Simulation summary

compound; symmetry; system; theory; result
BaAlGe; I41md; -; r²SCAN; density of states within about 0.2 eV of the Fermi level 0.591 states/eV per atom
Zr2Fe; I4/mcm; -; LDA; density of states within about 0.2 eV of the Fermi level 0.991 states/eV per atom
Mo; Im-3m; at 5 GPa; vdW-DF-C09; "density of states within about 0.2 eV of the Fermi level 0.621 states/eV per atom; mean Fermi velocity 8.105 10⁵ m/s"
hexagonal WC; P-6m2; +3% biaxial strain in the (0001) plane; r²SCAN; "density of states within about 0.2 eV of the Fermi level 0.152 states/eV per atom; mean Fermi velocity 5.043 10⁵ m/s; Drude plasma energy (mean over directions) 3.132 eV; Drude plasma energy (in the basal plane) 3.383 eV; Drude plasma energy (along c) 2.557 eV; resistivity times mean free path, ρλ (mean over directions) 27.03 10⁻¹⁶ Ω m²"